Al₅InAs₆ (space group P3̄1m) by DFT-HSE06 → D(E) averaged from about 0.4 eV below to about 0.4 eV above EF 0.246 states/eV per atom